Calculations on cleavage through a sheet of Mn on Rh sites in the (111) plane of Rh (Fm-3m) (4.0 Mn per nm² or 1 per 4 primitive cells of the plane, neutral cell, cut between atomic planes 2.19 Å apart) with r2SCAN (remark: not checked against measurements; r2SCAN probably overstates the clean faces' magnetism) yield a change in rigid work of separation per Mn atom relative to the pure crystal of -0.16 eV, an ideal cleavage strength (rigid separation) of 32.9 GPa and a relative shift of the maximum traction from the pure-crystal value of -4.8 %.